Simulation summary

| compound | space group | system | functional | remark | result |
|---|---|---|---|---|---|
| Al | Fm-3m, cubic | Ti on Al's site at the intrinsic stacking fault on (111) | RPBE on rescaled r2SCAN geometries (VASP) | not checked against measurements; the reference site may not be converged | segregation energy at the site closest to the fault plane (negative = bound) -0.049 eV |
| α-Al2O3 | R-3c, rhombohedral | Cu on the Al site | DFT (r2SCAN) | - | Bader charge of the Cu atom in charge state +2 1.52 e; Bader charge of the Cu atom in charge state +1 1.49 e; Bader charge of the Cu atom in charge state 0 1.47 e; Bader charge of the Cu atom in charge state -1 1.23 e; Bader charge of the Cu atom in charge state -2 0.68 e |
| bare Cu(100) | - | ordered monolayer of the carboxylic acid C7H6O2 (R-COOH → RCOO* + ½ H2, R = phenyl), 5.26 molecules per nm², 2 per cell | rev-vdW-DF2 | this kind of calculation missed its lab check | adlayer thickness from the outermost atom of the uncoated surface to that of the adsorbates, disregarding hydrogen 6.7 Å |
| pair of neutral Au and Pb atoms in vacuum | - | lowest electronic state found, relative to the separate atoms | scalar-relativistic LDA | not checked against measurements; lacks spin-orbit coupling, which matters here | interatomic potential at 1.2 Å 164.4 eV; interatomic potential at 1.3 Å 106.8 eV; interatomic potential at 1.4 Å 68.62 eV; interatomic potential at 1.5 Å 43.45 eV; interatomic potential at 1.6 Å 26.60 eV; interatomic potential at 1.8 Å 8.362 eV |
| amorphous Si3N4 with surface NH2 (4.3 nm⁻²) and NH (4.3 nm⁻²) | - | band of the symmetric N-H stretch of hydrogen-bonded NH2 bonded to Si (mixed with the antisymmetric N-H stretch of weakly hydrogen-bonded NH2 bonded to Si; one mode per cell), 1.2 nm² cell | r2SCAN+rVV10 | such values missed their lab check in r2SCAN+rVV10; one small patch, and a learned potential made the glass | harm. freq. 3522 1/cm; vibrational wavenumber in the harmonic approximation with hydrogen exchanged for deuterium 2546 1/cm |
| a-SiO2 with free OH groups (restructured, HCl uptake of 2.8 molecules nm⁻²) | - | reaction HCl(g) → HCl(surface, split or whole), 1.45 nm² cell | HSE06//r2SCAN+rVV10 | not checked against measurements; a rebuilt layer, which a real surface needn't reach; its edge-sharing tetrahedra may be unusually reactive; one patch of a glass that a learned potential made | avg. reaction energy, zero to current coverage -0.87 eV; mean ΔE_rxn from 1.4 nm⁻² up to this coverage -0.58 eV |
| gas-phase reaction TiCp(NMe2)3 + H2O → Ti(NMe2)3(OH) + CpH | - | - | CCSD(T)//PBE0-D3(BJ) | not checked against measurements; the barrier from the reactants' complex may be much higher | H_TS − ΣH(separated reactants) at 298 K, one step 96.8 kJ/mol |
| polar orthorhombic (Pca21) ZrO2 with Al on 12.5% of the cation sites and compensating vacancies on 3.12% of the O sites | - | stress-free, one quasi-random Zr28Al4O62 cell, uniform polarization reversal through the tetragonal structure | r2SCAN+rVV10 | not checked against measurements; the polar phase is strongly distorted; the reversed state isn't stable | E_b to reach the tetragonal phase 8.2 meV per formula unit |
| clean NiSi(010) slab (Miller indices referred to the Pnma cell with b shortest) | - | surface Si atom (bonded to 4 Ni and Si, and to I of the adsorbate; 0.1 Å above the adsorbate-free surface's top heavy atom) beside reacted SiH2I2 (split into SiH2 (on Ni and Si), I (on Ni) and I (on Si)), coverage 0.89 per nm² | r2SCAN+rVV10 | the thin slab distorts; the surface is metastable, as it has a lower form; other products may be lower | shortest Si–Ni bond length 2.26 Å; largest bonded Si–Ni distance 2.40 Å; d(Si–Si) 2.48 Å; substrate–adsorbate bond distance d(Si–I) 2.55 Å |
| a-InGaZnO4 (cooling rate 270 K/ps) | - | Zn atom (bonded to 4 O; 3.76 Å from the defect) at interstitial H (charge -1; as H on metal; nearest metals Zn at 1.6 Å, In at 2.1 Å, Ga at 2.3 Å, Ga at 2.9 Å and Ga at 3.0 Å) | HSE06 on r2SCAN geometries | such values missed their lab check; a learned potential made the glass; usually not the lowest form at this charge | ⁶⁷Zn quadrupole coupling C_Q (eQV_zz/h) 15.9 MHz |
| gas-phase dissociative ionization e⁻ + SiH2(NEt2) → SiH(NEt2)⁺ + H + 2 e⁻ | - | - | ωB97M-V//ωB97X-D3(BJ) | not checked against measurements | thermochemical threshold E_th(0 K) 9.89 eV |
| wurtzite ZnO | P63mc | vacancy of Zn, net spin 2 μB at charge 0 and 1 μB at charge -1 | HISS | from an extrapolated curve; such barriers missed their lab check, and real ones can be far lower | classical barrier for electron capture at charge state 0 (configuration-coordinate diagram) 0.25 eV; classical hole capture barrier at charge -1 from the configuration coordinate diagram 0.05 eV |
| porous organosilicate glass (SiCOH) with two methyl groups to three Si (modelled as Si27C18O45H54) | - | one H2O molecule | r2SCAN+rVV10 | not checked against measurements; the glass is a bond-switching model | incorporation energy at the lowest-energy site (relative to the isolated gas species, negative if bound, median of 5 supercells) -0.48 eV; dissolution energy at the most favorable site including zero-point energy (referenced to the free gas, negative for binding, median across 5 cells) -0.40 eV |
| germanium dangling bond back-bonded to three germanium atoms near the interface of GeO2 with Ge(001) | - | 0.9 Å into the Ge from interface 1, total charge 0, reaction: Ge-H + H2O → Ge-OH + H2 | RPBE | one path at one site in one model; the products have a lower arrangement; not checked against measurements | reverse reaction barrier 0.74 eV; energy change of the reaction (products minus reactants) 1.02 eV |
| bare Ru(0001) | - | inhibitor layer of 2,2,6,6-tetramethyl-3,5-heptanedione (enol) (bound by Hthd → C11H19O2* + ½ H2), 1.57 nm² cell | r2SCAN+rVV10 | this method missed its lab check on layers' densities and losses | full-layer coverage, until sites run out or further molecules gain over 2.0 eV less than the first 1.9 molecules per nm² |
| Si(100)-(2×1):H with one H per dimer atom | - | reaction Si-H* + MoO2Cl2 → Si-Cl* + MoHO2Cl at a full inhibitor layer of butylphosphonic acid (bound by BuPO3H2 + H* → PC4H10O3* + H2; 5.1 per nm²), 1.18 nm² cell | optB88-vdW//r2SCAN+rVV10 | not checked against measurements; a higher saddle may lie on the way; from a constrained structure, not a true saddle; the true top may be higher | saddle-point energy relative to the isolated reactants 2.38 eV; barrier height measured from the adsorbed state 2.83 eV; shift of the transition-state energy by the inhibitor, inhibited less uninhibited surface, each at its best site 1.92 eV |
| SiClF3 adsorbed on Si-terminated t-MoSi2(112) | - | - | rev-vdW-DF2 | - | intramolecular F–Si bond length of the adsorbed species 1.58 Å; intramolecular Si–Cl bond length of the adsorbed species 2.01 Å |
| aqueous cleavage of the Si-O bond of Si(OSiH3)2(CH3)-OSiH3 (a cluster model of a low-k organosilicate) by NH2OH (by its O) | - | 3 further explicit waters, etchant at 1 mol/L, associative path | ωB97M-V/C-PCM//B3LYP-D4 | this method missed its lab check | free energy of the pre-reaction complex with respect to the isolated reactants at 25 °C 37.8 kJ/mol; G(TS1) − G(separated reactants) for Si–O formation at 25 °C 66.4 kJ/mol; free energy of the adduct intermediate relative to the isolated reactants at 25 °C 59.7 kJ/mol; ΔG‡ of the second TS (Si–O scission with H transfer, 25 °C) measured from the separated reactants 101.6 kJ/mol; G_rel of the product complex (25 °C, reference: infinitely separated reactants) 59.3 kJ/mol |
| bare Si(001)-2×1 surface with one C atom occupying the closest equivalent top-layer position that has no bond to the site | - | reaction SiH3CH3(g) → SiH2CH3* + H* (dissociative adsorption) at the two atoms of one dimer (bare Si and bare Si), 2.36 nm² cell | RPBE//r2SCAN+rVV10 | not checked against measurements | adsorption energy before reaction (negative if bound) -0.05 eV; energy of the product relative to the separated reactants -1.71 eV |
| N(CH3)2 adsorbed on the (010) surface of ScSi with mixed Sc/Si termination (lattice parameters c < a < b) | - | - | optB88-vdW//rev-vdW-DF2 | the same calculation in rev-vdW-DF2 missed its lab check | E_f [CH4(g)/NH3(g)/H2(g) reference] 0.58 eV |
| an isolated pair of neutral Zn and Os atoms | - | lowest electronic state found | scalar-relativistic r2SCAN | - | HOMO energy at 0.8 Å -5.07 eV; HOMO energy at 0.9 Å -5.03 eV; HOMO energy at 1 Å -5.03 eV; HOMO energy at 1.1 Å -5.06 eV; HOMO energy at 1.2 Å -5.10 eV; HOMO energy at 1.3 Å -4.67 eV |
| pseudomorphic Ti film on Pd(100) | - | 3 monolayers | r2SCAN+rVV10 | the slab's magnetism may be an artefact | work function (WF) 4.16 eV; shortest distance between the first layer and substrate Pd atoms 2.70 Å; absolute value of the Hirshfeld-projected spin moment per atom, top layer 1.20 μB; surface d-band center vs. E_F, top layer 1.29 eV |
| indium gallium oxide (amorphous, 2 In per 1 Ga) | - | O atom (of a hydroxyl; neighbours Ga at 1.92 Å (which has 5 O), In at 2.11 Å (6 O); H at 0.967 Å; 0.97 Å from the defect) at interstitial H (charge -1; as a hydroxyl; nearest metals Ga at 2.4 Å, In at 2.6 Å, In at 2.6 Å, Ga at 2.8 Å and In at 2.9 Å) | DFT (r2SCAN) | not checked against measurements; a learned potential made the glass; metals trap two of the electrons, and in HSE06 such forms are almost never as stable as charge +1; without the cell's charged background, about 0.2 eV higher per unit of positive charge; with the core hole its sign may differ | initial-state contribution to the O 1s binding energy shift from the average over O atoms in the defect-free film 0.91 eV; O 1s binding energy shift in the initial-state approximation, relative to the same atom without the defect 1.00 eV |
| electron-induced ion-pair dissociation of gaseous SnF4(NH3) into NH3⁺ and SnF4⁻ | - | - | B2GP-PLYP-D3(BJ)//ωB97X-D3(BJ) | not checked against measurements | thermochemical threshold E_th(0 K) 8.77 eV |
| amorphous In-Ga oxide (In:Ga = 3:1) | - | In atom (bonded to 6 O; 2.96 Å from the defect) at interstitial H (charge +1; as a hydroxyl; nearest metals Ga at 2.3 Å, In at 2.6 Å, In at 2.8 Å, In at 3.0 Å and In at 3.0 Å) | HSE06 on r2SCAN geometries | such values missed their lab check, which had only other elements; a learned potential made the glass | indium-115 quadrupolar coupling C_Q 271 MHz |
| CoF2 | P4_2/mnm, tetragonal | - | RPBE//rev-vdW-DF2 | not checked against measurements; open d shells are described poorly without a U | enthalpy of formation at 298 K from solid Co and F2 gas at 1 bar (harmonic approximation) -1.674 eV/atom |
| indium zinc oxide (amorphous, 2 In per 1 Zn) | - | O atom (of a hydroxyl; neighbours In at 2.22 Å (which has 6 O), In at 2.24 Å (6 O), In at 2.65 Å (6 O); H at 0.974 Å; 0.97 Å from the defect) at interstitial H (charge -1; as a hydroxyl; nearest metals Zn at 2.6 Å, In at 2.7 Å, In at 2.8 Å, Zn at 2.9 Å and In at 3.1 Å) | HSE06 ΔSCF on r2SCAN geometries | a learned potential made the glass; it may ionize in a larger cell; metals trap two of the electrons, and in HSE06 such forms are almost never as stable as charge +1; without the cell's charged background, about 0.2 eV higher per unit of positive charge | O 1s XPS binding energy shift vs. the mean over O atoms in the defect-free film 1.34 eV |
| amorphous In-Ga-Zn oxide (In:Ga:Zn = 1:3:2) | - | O atom (bonded to 1 In, 1 Ga and 1 Zn at 1.83 to 2.06 Å), defect-free, quenched sample 3 | DFT (r2SCAN) | such values missed their lab check; a learned potential made the glass | ¹⁷O QCC (C_Q) 4.73 MHz; η_Q 0.65 |
| NF3/RuAl(110) adsorption system with a bare substrate | - | coverage 1.00 per nm², intact | r2SCAN+rVV10 | this method missed its lab check; at best metastable, as a reacted form is lower in r2SCAN+rVV10 | adsorption energy E_ads (negative = exothermic) -0.71 eV |
| free-standing (100) slab of antipolar orthorhombic (Pbca) ZrO2 with 6 cation layers | - | indexed on a 10.1 × 5.3 × 5.1 Å cell, with 2 HF taken up on each face per 27 Å² cell | HSE06 on r2SCAN+rVV10 geometries | this method missed its lab check; sensitive to the arrangement of H; the k-mesh can miss a band edge | mean bulk-based ionization potential (IP) of the top and bottom surfaces 8.89 eV |
| bond cleavage in gaseous AlBr3(C2H4)⁻ yielding AlBr2(C2H4)⁻ and a neutral Br atom | - | - | ωB97M-V//ωB97X-D3(BJ) | not checked against measurements | dissociation energy D_0 3.37 eV |
| monoclinic (P21/c) Hf0.5Zr0.5O2 with Si on 6.25% of the cation sites | - | clamped to the polar phase's (001) plane at -2% biaxial strain, in its own lowest orientation, one quasi-random Hf15Zr15Si2O64 cell | r2SCAN+rVV10 | the monoclinic phase is strongly distorted | volume/cation 34.02 Å^3; mean in-plane stress (tensile positive) -4.1 GPa |